Simulation summary

When MgTe (wurtzite, P63mc) is measured, the density is 3.85 g/cm³.
Task: estimate the PBEsol result for zinc-blende MgTe.
Answer: calculated density 3.78 g/cc

Task: estimate the r²SCAN+rVV10 result for CdIrTe$_{2}$Cl (Pca2$_{1}$).
Answer: calculated density 8.32 g/cc and atomisation energy per atom 3.65 eV/atom